compound, symmetry, case, method, remark, "pressure derivative of the migration barrier, dE_m/dP [Å³]", slope of migration energy vs. tensile biaxial strain in the (001) plane [meV/%], "(∂E_m/∂ε)_min over orientations, uniaxial stress along [100], tension positive [meV/%]", "highest change in migration barrier per unit tensile strain over all orientations, uniaxial stress along [100] [meV/%]"
theta-TaN, P-6m2, "Pd migration by the vacancy mechanism, path: the lowest for long-range travel within one plane, on Ta's site, paired with a vacancy of Ta", r²SCAN, a rival form or path lies close; not checked against measurements, 3.1, -151, -92, 24
quartz-type germanium(IV) oxide, -, "vacancy-assisted diffusion of substitutional C on O sites, path: the lowest for long-range travel along one line, charge -2", r²SCAN, a rival form or path lies close; not checked against measurements, 12.0, -81, -99, 31